Calculated properties

| Formula | Symmetry | Functional | Computed energy band gap [eV] |
|---|---|---|---|
| AuBiTe$_3$ | R3m, #160 | optB86b-vdW | 0.00 |
| In$_3$Th | Pm$\bar{3}$m, #221 | r²SCAN | 0.00 |